Computed values

Task: estimate the PET-OMat-S (machine-learned potential) result for HfWO5 (space group Pmn21) (+1% biaxial strain in the (010) plane) (remark: doubtful).
Answer: E$_{strain}$ 2.983 meV/atom and mean in-plane stress σ$_∥$ (positive = tensile) 3.426 GPa

Task: estimate the MACE-MPA-0 (machine-learned potential) result for AlCuLa$_4$O$_8$ (space group C2/m, no. 12) (+1.2% (010) biaxial strain).
Answer: E$_{strain}$ 2.678 meV/atom and mean in-plane stress σ$_∥$ (positive = tensile) 2.554 GPa

Q: What does PET-MAD-S 1.6 (machine-learned potential) give for 2H-CuGaO2 (space group P63/mmc) (+3% biaxial strain in the (0001) plane)?
A: The E$_{strain}$ is 17.11 meV/atom and the mean in-plane stress σ$_∥$ (positive = tensile) is 7.919 GPa.

Q: What does MACE-MPA-0 (machine-learned potential) give for Pd$_2$Co$_5$ (space group C2/m, no. 12) (+3% (100) biaxial strain)?
A: The E$_{strain}$ is 19.74 meV/atom and the mean in-plane stress σ$_∥$ (positive = tensile) is 7.866 GPa.

Q: What does GFN1-xTB (tight binding) give for Ga$_4$InN$_5$ (space group R3m, no. 160) (-3% (0001) biaxial strain)?
A: The E$_{strain}$ is 15.62 meV/atom and the mean in-plane stress σ$_∥$ (positive = tensile) is -6.414 GPa.

Q: What does PET-OMat-S (machine-learned potential) give for lead zirconate (space group Amm2, no. 38) (-1% (001) biaxial strain)?
A: The E$_{strain}$ is 2.364 meV/atom and the mean in-plane stress σ$_∥$ (positive = tensile) is -2.533 GPa.

Task: estimate the PBE+D4 result for zinc-blende CdSe (space group F-43m) (+1.5% biaxial strain in the (111) plane, other dimensions held).
Answer: E$_{strain}$ 4.546 meV/atom and mean in-plane stress σ$_∥$ (positive = tensile) 1.621 GPa

Q: What does MACE-MPA-0 (machine-learned potential) give for CBTSe (space group Ama2, no. 40) (-2% (001) biaxial strain)?
A: The E$_{strain}$ is 4.615 meV/atom and the mean in-plane stress σ$_∥$ (positive = tensile) is -1.392 GPa.

Q: What does PBE+D3(BJ) give for Hf2TiSe4Te2 (space group P3m1) (+0.8% biaxial strain in the (0001) plane)?
A: The E$_{strain}$ is 0.959 meV/atom and the mean in-plane stress σ$_∥$ (positive = tensile) is 0.836 GPa.

Q: What does PBE0 give for CdMgTe$_2$ (space group I$\bar{4}$2d, no. 122) (+3% strain along the [001] axis, no transverse cell relaxation) (remark: doubtful: it includes the strain energy of another functional's geometry)?
A: The E$_{strain}$ is 0.602 meV/atom.

Q: What does DFT (PBE) give for SnSiO$_4$ (space group P2, no. 3) (+1.6% (100) biaxial strain)?
A: The E$_{strain}$ is 1.039 meV/atom and the mean in-plane stress σ$_∥$ (positive = tensile) is 0.945 GPa.

Q: What does PET-MAD-S 1.6 (machine-learned potential) give for rock-salt tin telluride (+2.4% strain along the [110] axis, no transverse cell relaxation)?
A: The E$_{strain}$ is 3.504 meV/atom and the uniaxial stress σ (positive in tension) is 1.437 GPa.

Q: What does MACE-MPA-0 (machine-learned potential) give for AgLaSTe (space group P2$_1$/c, no. 14) (+1.6% equibiaxial strain in (010), other strain components zero)?
A: The E$_{strain}$ is 4.647 meV/atom and the mean in-plane stress σ$_∥$ (positive = tensile) is 1.734 GPa.

Task: estimate the MEAM (force field) result for PdCo$_3$ (space group P$\bar{3}$m1, no. 164) (+3% strain along the [0001] axis, no transverse cell relaxation).
Answer: E$_{strain}$ 11.72 meV/atom and uniaxial stress σ (positive in tension) 9.869 GPa

Task: estimate the r2SCAN meta-GGA result for 3C-silicon carbide (+3.6% strain along the [110] axis, no transverse cell relaxation).
Answer: E$_{strain}$ 20.79 meV/atom and uniaxial stress σ (positive in tension) 17.39 GPa

Task: estimate the GFN1-xTB (tight binding) result for MoSSe (space group P6$_3$mc, no. 186) (+1.5% (0001) biaxial strain) (remark: doubtful: it relaxed to a cell whose proportions differ from the given one's by over 8%).
Answer: E$_{strain}$ 4.439 meV/atom and mean in-plane stress σ$_∥$ (positive = tensile) 2.443 GPa